Relaxed structures from a DFT study of EtOH adsorbed on GaN(10-10), with one NH2 on each top Ga and one H on each top N

They can include metastable forms and reference structures, such as a clean host or a free molecule. Learned potentials proposed many of the starting structures, and made any amorphous part.

A slab (C2Ga48H42N60O), relaxed in r2SCAN+rVV10 with the first 72 atoms held:
153
Lattice="10.8451 0 0 -4.9375 9.0948 0 0 0 35" pbc="T T F"
H 2.153 0.94 5
H 4.947 2.454 5.001
H 7.739 3.969 5
H -0.313 5.485 5.001
H 2.476 7.003 5
H 5.271 8.517 5.001
H 4.32 0.944 5.148
H 7.113 2.458 5.148
H -0.94 3.975 5.149
H 1.854 5.49 5.149
H 4.644 7.007 5.148
H -3.407 8.523 5.148
N 1.445 0.383 5.471
N 4.237 1.899 5.471
N 7.03 3.414 5.471
N -1.023 4.93 5.472
N 1.769 6.446 5.472
N 4.561 7.962 5.471
H 8.385 1.216 6.479
H 0.332 2.733 6.479
H 3.125 4.248 6.479
H 5.918 5.764 6.479
H -2.135 7.279 6.479
H 0.656 8.796 6.479
Ga 1.394 0.711 7.309
Ga 4.186 2.227 7.309
Ga 6.979 3.743 7.309
Ga -1.074 5.258 7.309
Ga 1.718 6.775 7.31
Ga 4.51 8.29 7.309
N 8.537 0.934 7.448
N 0.484 2.45 7.448
N 3.276 3.966 7.448
N 6.068 5.481 7.448
N -1.985 6.997 7.448
N 0.807 8.513 7.448
Ga 6.809 0.778 8.312
N 3.084 0.95 8.274
Ga -1.244 2.294 8.312
N 5.876 2.466 8.274
Ga 1.548 3.81 8.312
N 8.668 3.982 8.274
Ga 4.341 5.326 8.312
N 0.615 5.498 8.275
Ga -3.712 6.841 8.312
N 3.407 7.013 8.274
Ga -0.92 8.357 8.312
N 6.199 8.529 8.274
N 7.122 0.198 10.128
Ga 2.789 1.514 10.105
N -0.93 1.714 10.127
Ga 5.582 3.03 10.106
N 1.862 3.23 10.127
Ga 8.374 4.546 10.106
N 4.654 4.745 10.127
Ga 0.321 6.062 10.106
N -3.399 6.261 10.127
Ga 3.113 7.577 10.106
N -0.607 7.777 10.128
Ga 5.905 9.093 10.105
Ga 5.421 0.001 11.048
N 1.697 0.198 11.031
Ga 8.213 1.517 11.047
N 4.489 1.714 11.031
Ga 0.16 3.033 11.048
N 7.282 3.229 11.032
Ga 2.952 4.549 11.048
N -0.771 4.745 11.031
Ga 5.745 6.064 11.048
N 2.021 6.261 11.031
Ga -2.309 7.58 11.048
N 4.813 7.777 11.031
Ga 1.394 0.759 12.862
N 8.516 0.954 12.875
Ga 4.188 2.274 12.862
N 0.464 2.471 12.874
Ga 6.978 3.791 12.861
N 3.258 3.987 12.875
Ga -1.074 5.307 12.864
N 6.049 5.504 12.876
Ga 1.718 6.824 12.865
N -2.004 7.018 12.88
Ga 4.508 8.337 12.865
N 0.787 8.534 12.879
Ga 6.818 0.756 13.803
N 3.098 0.951 13.78
Ga 9.607 2.273 13.795
N 5.89 2.471 13.782
Ga 1.556 3.791 13.793
N 8.678 3.988 13.783
Ga 4.347 5.308 13.797
N 0.627 5.506 13.789
Ga 7.14 6.82 13.799
N 3.416 7.02 13.794
Ga -0.91 8.333 13.805
N -4.633 8.533 13.783
Ga 10.833 0.016 15.599
N 7.112 0.197 15.632
Ga 2.784 1.537 15.593
N 9.907 1.707 15.618
Ga 5.576 3.053 15.598
N 1.857 3.227 15.613
Ga 8.362 4.564 15.601
N 4.65 4.748 15.62
Ga 0.319 6.075 15.613
N 7.436 6.262 15.633
Ga 3.102 7.599 15.618
N -0.61 7.773 15.645
N 1.716 0.18 16.478
N 4.503 1.7 16.469
N 7.299 3.206 16.482
N -0.756 4.707 16.459
N 2.043 6.23 16.495
N 4.831 7.759 16.486
Ga 8.23 1.476 16.596
Ga 0.174 2.986 16.57
Ga 2.969 4.498 16.583
Ga 5.742 6.035 16.589
Ga -2.302 7.549 16.583
Ga 0.487 9.081 16.6
H 1.546 0.547 17.419
H 4.316 2.088 17.402
H 7.134 3.554 17.43
H -0.893 4.988 17.429
H 4.641 8.146 17.419
H 1.854 6.5 17.463
N 8.559 0.823 18.331
N 0.502 2.424 18.339
N 3.316 3.809 18.304
N 6.044 5.444 18.359
N -2.098 6.969 18.387
N 0.814 8.685 18.406
H 7.725 0.305 18.623
H -0.157 1.704 18.623
H 2.542 3.199 18.572
H 5.427 4.664 18.578
H -2.879 6.351 18.619
H 0.539 7.753 18.699
H -0.72 6.191 18.916
H 5.313 0.247 19.043
H 8.687 1.559 19.019
H 0.391 3.198 18.99
H 3.352 4.531 19.015
H -2.142 7.752 19.033
H 5.837 6.155 19.055
O 0.155 5.762 19.206
H 2.395 6.23 20.538
C 0.267 5.945 20.611
H 1.895 4.552 20.828
H 0.045 6.99 20.874
H -0.465 5.316 21.137
C 1.669 5.596 21.053
H 1.783 5.747 22.128

A slab (C2Ga48H42N60O), relaxed in r2SCAN+rVV10 with the first 72 atoms held:
153
Lattice="10.8451 0 0 -4.9375 9.0948 0 0 0 35" pbc="T T F"
H 2.153 0.94 5
H 4.947 2.454 5.001
H 7.739 3.969 5
H -0.313 5.485 5.001
H 2.476 7.003 5
H 5.271 8.517 5.001
H 4.32 0.944 5.148
H 7.113 2.458 5.148
H -0.94 3.975 5.149
H 1.854 5.49 5.149
H 4.644 7.007 5.148
H -3.407 8.523 5.148
N 1.445 0.383 5.471
N 4.237 1.899 5.471
N 7.03 3.414 5.471
N -1.023 4.93 5.472
N 1.769 6.446 5.472
N 4.561 7.962 5.471
H 8.385 1.216 6.479
H 0.332 2.733 6.479
H 3.125 4.248 6.479
H 5.918 5.764 6.479
H -2.135 7.279 6.479
H 0.656 8.796 6.479
Ga 1.394 0.711 7.309
Ga 4.186 2.227 7.309
Ga 6.979 3.743 7.309
Ga -1.074 5.258 7.309
Ga 1.718 6.775 7.31
Ga 4.51 8.29 7.309
N 8.537 0.934 7.448
N 0.484 2.45 7.448
N 3.276 3.966 7.448
N 6.068 5.481 7.448
N -1.985 6.997 7.448
N 0.807 8.513 7.448
Ga 6.809 0.778 8.312
N 3.084 0.95 8.274
Ga -1.244 2.294 8.312
N 5.876 2.466 8.274
Ga 1.548 3.81 8.312
N 8.668 3.982 8.274
Ga 4.341 5.326 8.312
N 0.615 5.498 8.275
Ga -3.712 6.841 8.312
N 3.407 7.013 8.274
Ga -0.92 8.357 8.312
N 6.199 8.529 8.274
N 7.122 0.198 10.128
Ga 2.789 1.514 10.105
N -0.93 1.714 10.127
Ga 5.582 3.03 10.106
N 1.862 3.23 10.127
Ga 8.374 4.546 10.106
N 4.654 4.745 10.127
Ga 0.321 6.062 10.106
N -3.399 6.261 10.127
Ga 3.113 7.577 10.106
N -0.607 7.777 10.128
Ga 5.905 9.093 10.105
Ga 5.421 0.001 11.048
N 1.697 0.198 11.031
Ga 8.213 1.517 11.047
N 4.489 1.714 11.031
Ga 0.16 3.033 11.048
N 7.282 3.229 11.032
Ga 2.952 4.549 11.048
N -0.771 4.745 11.031
Ga 5.745 6.064 11.048
N 2.021 6.261 11.031
Ga -2.309 7.58 11.048
N 4.813 7.777 11.031
Ga 1.396 0.759 12.862
N 8.517 0.955 12.874
Ga 4.185 2.275 12.861
N 0.466 2.472 12.874
Ga 6.979 3.79 12.865
N 3.256 3.988 12.877
Ga -1.074 5.308 12.865
N 6.05 5.502 12.88
Ga 1.715 6.821 12.864
N -2.006 7.018 12.879
Ga 4.51 8.337 12.862
N 0.785 8.532 12.875
Ga 6.814 0.758 13.793
N 3.097 0.956 13.784
Ga -1.236 2.276 13.792
N 5.884 2.472 13.784
Ga 1.554 3.792 13.799
N -2.165 3.99 13.787
Ga 4.348 5.303 13.8
N 0.624 5.505 13.794
Ga -3.701 6.816 13.806
N 3.42 7.016 13.781
Ga -0.912 8.335 13.804
N -4.631 8.53 13.779
Ga -0.007 0.021 15.591
N 7.112 0.189 15.613
Ga 2.783 1.537 15.599
N 9.914 1.712 15.612
Ga 5.57 3.048 15.604
N 1.856 3.232 15.624
Ga 8.37 4.555 15.612
N 4.644 4.746 15.634
Ga 0.309 6.084 15.617
N 7.442 6.255 15.646
Ga 3.102 7.595 15.596
N -0.62 7.776 15.633
N 1.711 0.183 16.472
N 4.505 1.691 16.483
N 7.298 3.185 16.456
N -0.752 4.717 16.493
N 2.038 6.244 16.486
N 4.83 7.761 16.47
Ga 8.229 1.465 16.563
Ga 0.173 2.986 16.585
Ga 2.951 4.519 16.59
Ga 5.748 6.038 16.581
Ga -2.306 7.56 16.605
Ga 0.498 9.057 16.594
H 1.526 0.564 17.407
H 4.34 2.038 17.432
H 7.191 3.459 17.434
H 1.851 6.63 17.419
H 4.657 8.134 17.409
H -0.943 4.987 17.461
N 8.569 0.855 18.315
N 0.509 2.322 18.321
N 0.832 8.417 18.334
N 3.251 3.93 18.363
N 5.94 5.49 18.395
N -1.972 7.172 18.411
H 7.885 0.156 18.595
H -0.239 1.68 18.582
H 2.624 3.157 18.58
H 5.164 4.865 18.626
H 0.003 7.89 18.626
H -2.239 6.245 18.727
H 7.308 4.706 18.904
H 5.882 0.066 19.016
H 8.501 1.613 18.986
H 0.512 3.049 19.03
H 5.88 6.284 19.027
H -2.398 7.838 19.046
O 8.17 4.208 19.123
H 3.044 4.646 19.054
H 6.909 2.244 20.492
C 8.205 3.975 20.523
H -1.723 3.413 20.726
H 6.073 3.762 20.825
C 6.992 3.202 21.011
H -2.558 4.927 21.067
H 7.062 3.007 22.084

A slab (C2Ga48H42N60O), relaxed in r2SCAN+rVV10 with the first 72 atoms held:
153
Lattice="10.8451 0 0 -4.9375 9.0948 0 0 0 35" pbc="T T F"
H 2.153 0.94 5
H 4.947 2.454 5.001
H 7.739 3.969 5
H -0.313 5.485 5.001
H 2.476 7.003 5
H 5.271 8.517 5.001
H 4.32 0.944 5.148
H 7.113 2.458 5.148
H -0.94 3.975 5.149
H 1.854 5.49 5.149
H 4.644 7.007 5.148
H -3.407 8.523 5.148
N 1.445 0.383 5.471
N 4.237 1.899 5.471
N 7.03 3.414 5.471
N -1.023 4.93 5.472
N 1.769 6.446 5.472
N 4.561 7.962 5.471
H 8.385 1.216 6.479
H 0.332 2.733 6.479
H 3.125 4.248 6.479
H 5.918 5.764 6.479
H -2.135 7.279 6.479
H 0.656 8.796 6.479
Ga 1.394 0.711 7.309
Ga 4.186 2.227 7.309
Ga 6.979 3.743 7.309
Ga -1.074 5.258 7.309
Ga 1.718 6.775 7.31
Ga 4.51 8.29 7.309
N 8.537 0.934 7.448
N 0.484 2.45 7.448
N 3.276 3.966 7.448
N 6.068 5.481 7.448
N -1.985 6.997 7.448
N 0.807 8.513 7.448
Ga 6.809 0.778 8.312
N 3.084 0.95 8.274
Ga -1.244 2.294 8.312
N 5.876 2.466 8.274
Ga 1.548 3.81 8.312
N 8.668 3.982 8.274
Ga 4.341 5.326 8.312
N 0.615 5.498 8.275
Ga -3.712 6.841 8.312
N 3.407 7.013 8.274
Ga -0.92 8.357 8.312
N 6.199 8.529 8.274
N 7.122 0.198 10.128
Ga 2.789 1.514 10.105
N -0.93 1.714 10.127
Ga 5.582 3.03 10.106
N 1.862 3.23 10.127
Ga 8.374 4.546 10.106
N 4.654 4.745 10.127
Ga 0.321 6.062 10.106
N -3.399 6.261 10.127
Ga 3.113 7.577 10.106
N -0.607 7.777 10.128
Ga 5.905 9.093 10.105
Ga 5.421 0.001 11.048
N 1.697 0.198 11.031
Ga 8.213 1.517 11.047
N 4.489 1.714 11.031
Ga 0.16 3.033 11.048
N 7.282 3.229 11.032
Ga 2.952 4.549 11.048
N -0.771 4.745 11.031
Ga 5.745 6.064 11.048
N 2.021 6.261 11.031
Ga -2.309 7.58 11.048
N 4.813 7.777 11.031
Ga 1.394 0.758 12.862
N 8.515 0.953 12.874
Ga 4.188 2.274 12.862
N 0.464 2.471 12.874
Ga 6.978 3.791 12.861
N 3.258 3.987 12.875
Ga -1.074 5.306 12.864
N 6.048 5.504 12.877
Ga 1.719 6.824 12.864
N -2.004 7.018 12.88
Ga 4.508 8.337 12.865
N 0.787 8.534 12.879
Ga 6.818 0.756 13.803
N 3.098 0.95 13.78
Ga 9.606 2.273 13.794
N 5.89 2.471 13.783
Ga 1.556 3.791 13.792
N 8.677 3.988 13.783
Ga 4.346 5.308 13.798
N 0.628 5.506 13.786
Ga 7.14 6.819 13.8
N 3.416 7.021 13.794
Ga -0.91 8.332 13.806
N -4.633 8.532 13.782
Ga 10.833 0.015 15.598
N 7.11 0.197 15.632
Ga 2.783 1.536 15.592
N 9.906 1.705 15.614
Ga 5.575 3.054 15.598
N 1.858 3.226 15.614
Ga 8.362 4.564 15.602
N 4.648 4.748 15.624
Ga 0.318 6.072 15.61
N 7.437 6.262 15.635
Ga 3.102 7.6 15.618
N -0.609 7.771 15.647
N 1.717 0.177 16.476
N 4.501 1.703 16.469
N 7.297 3.206 16.482
N -0.755 4.703 16.453
N 2.041 6.232 16.492
N 4.83 7.759 16.487
Ga 8.229 1.477 16.595
Ga 0.173 2.984 16.565
Ga 2.964 4.501 16.585
Ga 5.742 6.035 16.59
Ga -2.3 7.548 16.585
Ga 0.486 9.081 16.602
H 1.545 0.55 17.415
H 4.317 2.083 17.404
H 7.132 3.555 17.43
H -0.865 4.986 17.428
H 4.641 8.146 17.42
H 1.846 6.494 17.461
N 8.56 0.832 18.332
N 0.502 2.378 18.322
N 3.295 3.836 18.32
N 6.046 5.441 18.36
N -2.091 6.978 18.395
N 0.812 8.725 18.414
H 7.717 0.326 18.625
H -0.167 1.66 18.588
H 2.539 3.203 18.582
H 5.414 4.672 18.58
H -2.866 6.352 18.626
H 0.59 7.79 18.74
H -0.684 6.23 18.899
H 5.287 0.281 19.04
H 8.69 1.573 19.014
H 0.408 3.128 19
H 3.306 4.563 19.029
H -2.149 7.766 19.032
O 0.196 5.76 19.101
H 5.852 6.156 19.055
C 0.229 5.43 20.481
H 1.057 4.726 20.62
H -0.695 4.906 20.766
H 1.351 7.168 21.091
H -0.4 7.349 21.252
C 0.431 6.648 21.364
H 0.491 6.361 22.416

A slab (C2Ga48H42N60O), relaxed in r2SCAN+rVV10 with the first 72 atoms held:
153
Lattice="10.8451 0 0 -4.9375 9.0948 0 0 0 35" pbc="T T F"
H 2.153 0.94 5
H 4.947 2.454 5.001
H 7.739 3.969 5
H -0.313 5.485 5.001
H 2.476 7.003 5
H 5.271 8.517 5.001
H 4.32 0.944 5.148
H 7.113 2.458 5.148
H -0.94 3.975 5.149
H 1.854 5.49 5.149
H 4.644 7.007 5.148
H -3.407 8.523 5.148
N 1.445 0.383 5.471
N 4.237 1.899 5.471
N 7.03 3.414 5.471
N -1.023 4.93 5.472
N 1.769 6.446 5.472
N 4.561 7.962 5.471
H 8.385 1.216 6.479
H 0.332 2.733 6.479
H 3.125 4.248 6.479
H 5.918 5.764 6.479
H -2.135 7.279 6.479
H 0.656 8.796 6.479
Ga 1.394 0.711 7.309
Ga 4.186 2.227 7.309
Ga 6.979 3.743 7.309
Ga -1.074 5.258 7.309
Ga 1.718 6.775 7.31
Ga 4.51 8.29 7.309
N 8.537 0.934 7.448
N 0.484 2.45 7.448
N 3.276 3.966 7.448
N 6.068 5.481 7.448
N -1.985 6.997 7.448
N 0.807 8.513 7.448
Ga 6.809 0.778 8.312
N 3.084 0.95 8.274
Ga -1.244 2.294 8.312
N 5.876 2.466 8.274
Ga 1.548 3.81 8.312
N 8.668 3.982 8.274
Ga 4.341 5.326 8.312
N 0.615 5.498 8.275
Ga -3.712 6.841 8.312
N 3.407 7.013 8.274
Ga -0.92 8.357 8.312
N 6.199 8.529 8.274
N 7.122 0.198 10.128
Ga 2.789 1.514 10.105
N -0.93 1.714 10.127
Ga 5.582 3.03 10.106
N 1.862 3.23 10.127
Ga 8.374 4.546 10.106
N 4.654 4.745 10.127
Ga 0.321 6.062 10.106
N -3.399 6.261 10.127
Ga 3.113 7.577 10.106
N -0.607 7.777 10.128
Ga 5.905 9.093 10.105
Ga 5.421 0.001 11.048
N 1.697 0.198 11.031
Ga 8.213 1.517 11.047
N 4.489 1.714 11.031
Ga 0.16 3.033 11.048
N 7.282 3.229 11.032
Ga 2.952 4.549 11.048
N -0.771 4.745 11.031
Ga 5.745 6.064 11.048
N 2.021 6.261 11.031
Ga -2.309 7.58 11.048
N 4.813 7.777 11.031
Ga 1.395 0.759 12.862
N 8.512 0.954 12.878
Ga 4.189 2.275 12.861
N 0.462 2.471 12.876
Ga 6.981 3.79 12.867
N 3.258 3.987 12.874
Ga -1.076 5.307 12.864
N 6.049 5.501 12.876
Ga 1.718 6.823 12.864
N -2.006 7.019 12.877
Ga 4.509 8.339 12.86
N 0.786 8.533 12.882
Ga 6.815 0.754 13.807
N 3.1 0.954 13.777
Ga 9.604 2.276 13.797
N 5.89 2.469 13.786
Ga 1.556 3.792 13.791
N -2.164 3.993 13.793
Ga 4.35 5.303 13.8
N 0.625 5.506 13.785
Ga 7.139 6.818 13.799
N 3.422 7.019 13.784
Ga -0.914 8.332 13.804
N 6.209 8.532 13.778
Ga 10.825 0.021 15.591
N 7.113 0.185 15.644
Ga 2.786 1.544 15.588
N 9.895 1.71 15.621
Ga 5.579 3.051 15.605
N 1.857 3.233 15.612
Ga -2.476 4.567 15.619
N 4.649 4.744 15.624
Ga 0.315 6.077 15.607
N 7.442 6.262 15.628
Ga 3.116 7.59 15.603
N -0.624 7.768 15.642
N 1.699 0.202 16.448
N 4.507 1.689 16.477
N 7.303 3.201 16.483
N -0.747 4.718 16.488
N 2.047 6.234 16.472
N 4.841 7.745 16.487
Ga 8.216 1.485 16.592
Ga 0.177 2.983 16.572
Ga 2.963 4.505 16.587
Ga 5.765 6.012 16.599
Ga -2.329 7.579 16.579
Ga 0.489 9.053 16.595
H 1.53 0.579 17.388
H 4.339 2.046 17.423
H 7.092 3.6 17.409
H 1.859 6.577 17.416
H 4.677 8.115 17.428
H -0.827 5.007 17.467
N 8.555 0.853 18.344
N 0.513 2.348 18.312
N 3.283 3.893 18.342
N 6.1 5.272 18.294
N -2.164 7.368 18.444
N 0.642 8.409 18.38
H 7.921 0.106 18.61
H -0.233 1.726 18.618
H 2.624 3.144 18.552
H 5.296 4.75 18.64
H -0.335 8.251 18.667
H -2.083 6.414 18.776
H -2.955 7.78 18.926
H 5.947 0.016 19.015
H 0.56 3.112 18.978
H 3.073 4.612 19.029
H 6.397 5.919 19.013
H 0.603 6.601 18.999
H 8.464 1.564 19.064
O 0.372 5.685 19.28
H -1.862 4.541 20.15
C -0.152 5.78 20.604
H -0.72 6.712 20.707
H -0.486 3.657 20.826
C -1.047 4.592 20.878
H 0.67 5.808 21.332
H -1.485 4.666 21.875
